DFT (PBEsol) gives a neutral Cu vacancy (site 2 of 4) in InCu7O4 (C2/m) (24-atom cell) a mean outward shift of the defect site's first shell of neighbours of 0.051 Å and a largest shift of a host atom of 0.119 Å. DFT (PBEsol) predicts that neutral C on the Sn site (CSn) in Sn₂Si₄C₃Ge₃ (Pmm2, orthorhombic) (24-atom cell) has a mean outward shift of the defect site's first shell of neighbours of -0.552 Å and a largest shift of a host atom of 0.561 Å. DFT (r2SCAN) predicts that neutral Mo on the W site (MoW) (next to 3 Ge and 7 Si) in MoW₂GeSi₅ (Cm, monoclinic) (27-atom cell) has a mean outward shift of the defect site's first shell of neighbours of -0.001 Å and a largest shift of a host atom of 0.005 Å. DFT (PBE) predicts that a neutral O vacancy in cubic SrTiO3 (Pm-3m) (40-atom cell) has a mean outward shift of the defect site's first shell of neighbours of 0.082 Å and a largest shift of a host atom of 0.108 Å. DFT (r2SCAN) gives a neutral Co-on-Al antisite in B2 CoAl (Pm-3m) (32-atom cell) a mean outward shift of the defect site's first shell of neighbours of -0.017 Å and a largest shift of a host atom of 0.017 Å. DFT (PBE) predicts that a neutral Cu vacancy (VCu) in Cu₂LiRbTe₂ (P3̄m1, trigonal) (24-atom cell) has a mean outward shift of the defect site's first shell of neighbours of -0.130 Å and a largest shift of a host atom of 0.315 Å. DFT (PBEsol) predicts that a neutral Mn-on-Si antisite in CaMnSi (P4/nmm) (24-atom cell) (remark: doubtful) has a mean outward shift of the defect site's first shell of neighbours of -0.019 Å and a largest shift of a host atom of 0.038 Å. DFT (LDA) predicts that neutral Al on the Sc site (AlSc) (site 3 of 3) in ordered Sc₀.₈₇₅Al₀.₁₂₅N (Cmmm, orthorhombic) (32-atom cell) has a mean outward shift of the defect site's first shell of neighbours of -0.068 Å and a largest shift of a host atom of 0.090 Å. DFT (PBEsol) predicts that a neutral Mn vacancy in LiMnO2 (Fddd) (32-atom cell) has a mean outward shift of the defect site's first shell of neighbours of 0.142 Å and a largest shift of a host atom of 0.431 Å. DFT (PBEsol) gives neutral Pd on the S site (PdS) in Pd₄S (P4̄2₁c, tetragonal) (40-atom cell) a mean outward shift of the defect site's first shell of neighbours of 0.163 Å and a largest shift of a host atom of 0.194 Å. DFT (r2SCAN) gives a neutral Ti vacancy in TiTaCN (R3m) (28-atom cell) a mean outward shift of the defect site's first shell of neighbours of 0.074 Å and a largest shift of a host atom of 0.143 Å. DFT (r2SCAN) gives a neutral Ge vacancy (VGe) in cubic In₂Ge₂O₇ (44-atom cell) a mean outward shift of the defect site's first shell of neighbours of 0.193 Å and a largest shift of a host atom of 0.312 Å. rev-vdW-DF2 predicts that a neutral Te vacancy (VTe) (next to 6 Ge) in Ge₂SbGaTe₅ (P3m1, trigonal) (36-atom cell) has a mean outward shift of the defect site's first shell of neighbours of 0.016 Å and a largest shift of a host atom of 0.209 Å. DFT (PBEsol) gives a neutral Si vacancy (10-fold site) in Ta5Si3 (Fmmm) (32-atom cell) a mean outward shift of the defect site's first shell of neighbours of -0.017 Å and a largest shift of a host atom of 0.062 Å. DFT (r2SCAN) predicts that a neutral O vacancy (VO) (site 2 of 8) in ordered Zr₀.₂₅Ti₀.₇₅O₂ (Pm, monoclinic) (24-atom cell) has a mean outward shift of the defect site's first shell of neighbours of -0.124 Å and a largest shift of a host atom of 0.461 Å. DFT (PBEsol) predicts that a neutral Sn vacancy (VSn) in ordered Sn₀.₂Si₀.₃Ge₀.₅ (Cm, monoclinic) (30-atom cell) has a mean outward shift of the defect site's first shell of neighbours of -0.471 Å and a largest shift of a host atom of 0.638 Å. DFT (PBEsol) gives a neutral Ta vacancy (VTa) in NbTaLi₂O₆ (R3, rhombohedral) (40-atom cell) a mean outward shift of the defect site's first shell of neighbours of 0.325 Å and a largest shift of a host atom of 0.532 Å. DFT (PBE) gives a neutral Si vacancy in GeSiO4 (P21212) (24-atom cell) a mean outward shift of the defect site's first shell of neighbours of 0.120 Å and a largest shift of a host atom of 0.226 Å. DFT (r2SCAN) predicts that a neutral Pd-on-Hg antisite in potarite (PdHg) (P4/mmm) (32-atom cell) has a mean outward shift of the defect site's first shell of neighbours of -0.033 Å and a largest shift of a host atom of 0.117 Å. DFT (PBE) predicts that a neutral Hf vacancy (VHf) in FeB-type HfSi (32-atom cell) has a mean outward shift of the defect site's first shell of neighbours of -0.079 Å and a largest shift of a host atom of 0.112 Å. DFT (PBEsol) gives a neutral P vacancy (VP) in Fe₂CaPAs (I4mm, tetragonal) (25-atom cell) a mean outward shift of the defect site's first shell of neighbours of -0.153 Å and a largest shift of a host atom of 0.160 Å. DFT (PBEsol) gives a neutral vanadium vacancy (Vac_V) in VCrO₃ (R3c, rhombohedral) (40-atom cell) a mean outward shift of the defect site's first shell of neighbours of 0.139 Å and a largest shift of a host atom of 0.156 Å. DFT (PBEsol) predicts that a neutral O vacancy (VO) (site 5 of 8) in InZn₂Sc₃O₈ (Cm, monoclinic) (28-atom cell) has a mean outward shift of the defect site's first shell of neighbours of -0.072 Å and a largest shift of a host atom of 0.302 Å. DFT (LDA) predicts that neutral Sn on the Si site (SnSi) in ordered Sn₀.₂₅Si₀.₂₅Ge₀.₅ (P4̄m2, tetragonal) (32-atom cell) has a mean outward shift of the defect site's first shell of neighbours of 0.174 Å and a largest shift of a host atom of 0.174 Å. DFT (r2SCAN) gives a neutral P vacancy (VP) in PbMg₄P₂As₂ (P4/mmm, tetragonal) (36-atom cell) (remark: doubtful: the cells may differ in a second way, such as a distortion that only some of them made, so their differences needn't come from the stated change) a mean outward shift of the defect site's first shell of neighbours of -0.047 Å and a largest shift of a host atom of 2.062 Å. DFT (LDA) predicts that a neutral Ge vacancy (VGe) in GeSi₁₁ (P3m1, trigonal) (48-atom cell) has a mean outward shift of the defect site's first shell of neighbours of -0.337 Å and a largest shift of a host atom of 0.411 Å. DFT (PBE) gives neutral In on the Sb site (InSb) in AlInAsSb (R3m, rhombohedral) (28-atom cell) a mean outward shift of the defect site's first shell of neighbours of -0.051 Å and a largest shift of a host atom of 0.250 Å. DFT (r2SCAN) gives a neutral Cd vacancy (VCd) in cubic perovskite CdCsF₃ (40-atom cell) a mean outward shift of the defect site's first shell of neighbours of 0.169 Å and a largest shift of a host atom of 0.169 Å. DFT (PBEsol) predicts that neutral In on the Ga site (InGa) in ordered In₀.₇₅Ga₀.₂₅P (P1, triclinic) (32-atom cell) has a mean outward shift of the defect site's first shell of neighbours of 0.144 Å and a largest shift of a host atom of 0.148 Å. DFT (PBEsol) gives neutral Nb on the Ru site (NbRu) (14-fold site) in Al₂Ru₃Nb (Cmmm, orthorhombic) (24-atom cell) a mean outward shift of the defect site's first shell of neighbours of 0.032 Å and a largest shift of a host atom of 0.203 Å. DFT (PBEsol) gives neutral Hg on the Se site (HgSe) in HgCdSSe (R3m, rhombohedral) (under -3% of biaxial strain in the (0001) plane (on the ordered crystal's own axes), 28-atom cell) a mean outward shift of the defect site's first shell of neighbours of -0.039 Å and a largest shift of a host atom of 0.790 Å. rev-vdW-DF2 gives a neutral lattice vacancy (VTe) in trigonal Te (under +1.6% of biaxial strain in the (0001) plane, 27-atom cell) a mean outward shift of the defect site's first shell of neighbours of -0.391 Å and a largest shift of a host atom of 0.421 Å.